DFT results

According to r2SCAN+rVV10, the reaction Ta-O + CH3OH → Ta-OCH3 + H-O of one molecule with one Ta-O bond in glassy Ta2O5 (3-bond average, typical sites) (remark: this method missed its lab check on reaction energies; a learned potential made the glass; the search is unsure in glasses with a metal; at some sites the attacked bond doesn't fully break; at some sites it includes a lasting rearrangement of the glass) has a reaction energy (from the free gas and the empty glass, negative if favourable) of 1.09 eV. At the LAK on r2SCAN geometries level, a Ga atom (bonded to 4 O; 3.45 Å from the defect) at an O vacancy (charge 0; the missing O was bonded to 2 Ga and 1 Zn; nearest metals Ga at 1.3 Å, Ga at 1.5 Å, Zn at 2.6 Å, Zn at 3.1 Å and Zn at 3.1 Å) in Ga-Zn-O in the amorphous phase (Ga:Zn at. ratio 1:5) (remark: such values missed their lab check; a learned potential made the glass; the sign means little, as η is near 1) shows a quadrupole coupling C_Q of ⁷¹Ga of -13.9 MHz. According to r2SCAN meta-GGA, the Mg(Al)–Y(Al) complex in wurtzite AlN in P6_3mc (minimum-energy configuration at every charge state) (remark: not checked against measurements) has a relaxation volume (charge 0) of 16.5 Å³, a slope of the formation energy with tensile biaxial strain in the (001) plane (charge 0) of -440 meV/%, a slope of the formation energy with tensile strain under uniaxial stress along [100] (charge 0, minimum over orientations) of -161 meV/% and a slope of the formation energy with tensile strain under uniaxial stress along [100] (charge 0, maximum over orientations) of -149 meV/%. According to harmonic transition-state theory on r2SCAN+rVV10//rev-vdW-DF2, the reaction H2* → 2 H* on Mo(321) precovered with 1.8 C6H6 per nm² (1.67 nm² cell) (remark: the same calculation in rev-vdW-DF2 missed its lab check on clean surfaces' barriers) has a log10 of the backward rate constant in s⁻¹ (300 °C, per site at unit coverages) of 2.2 and a log10 of the reaction probability per collision from the gas (300 °C, if the layer doesn't block it) of 0.0.